formula & system & theory & remark & result \\
\hline
Si3≡Si• dangling bond near the SiO2/Si(001) interface & 0.7 Å into the Si from interface 2, total charge 0, reaction: Si• + H2 → Si-H + H & RPBE + transition-state theory with a kT/h prefactor & one path at one site in one model; the released atom ends up bonded, not free; an end point may not be fully relaxed; more than one step, with one saddle converged; the same calculation in HSE06 missed its lab check & base-10 logarithm of the zero-point-corrected forward rate in s⁻¹ at 125 °C -2.5; base-10 logarithm of the zero-point-corrected forward rate in s⁻¹ at 400 °C 4.0; log10 of the backward rate constant in s⁻¹, including ZPE correction, at 125 °C 1.5; log10 of the backward rate constant in s⁻¹, including ZPE correction, at 400 °C 6.4 \\
•Si≡C3 defect near the SiO2/4H-SiC(11-20) interface & 0.8 Å into the 4H-SiC from interface 1, total charge 0, reaction: Si• + H2 → Si-H + H & r2SCAN + transition-state theory with a kT/h prefactor & one path at one site in one model; the same calculation in HSE06 missed its lab check & base-10 logarithm of the zero-point-corrected forward rate in s⁻¹ at 125 °C 5.9; base-10 logarithm of the zero-point-corrected forward rate in s⁻¹ at 400 °C 9.0 \\
an O vacancy near the interface of amorphous SiO2 on amorphous InGaZnO4 & 1.3 Å into the amorphous SiO2 from interface 2, total charge +1, reaction: among the atoms of Si-H-Si, a step that breaks In-O, Zn-O, Zn-O, O-Si and Si-H and forms In-O, Zn-O, Si-Si and O-H & HISS + transition-state theory with a kT/h prefactor & one path at one site in one model; a more direct path may be much lower; an end point may not be fully relaxed; more than one step, with one saddle converged; not checked against measurements & base-10 logarithm of the zero-point-corrected forward rate in s⁻¹ at 125 °C -31.6; base-10 logarithm of the zero-point-corrected forward rate in s⁻¹ at 400 °C -13.2 \\
SiO2 on Si0.75Ge0.25(001) pseudomorphic to Si & Si dangling bond (backed by two Si and one Ge, a centre of the Pb family) near the interface, 0.9 Å into the Si0.75Ge0.25 from interface 1, total charge 0, reaction: Si-H + H′2 → Si-H′ + HH′ & r2SCAN + transition-state theory with a kT/h prefactor & one path at one site in one model; the same calculation in HSE06 missed its lab check & base-10 logarithm of the zero-point-corrected forward rate in s⁻¹ at 125 °C -18.3; base-10 logarithm of the zero-point-corrected forward rate in s⁻¹ at 400 °C -5.3; log10 of the backward rate constant in s⁻¹, including ZPE correction, at 125 °C -16.9; log10 of the backward rate constant in s⁻¹, including ZPE correction, at 400 °C -4.5 \\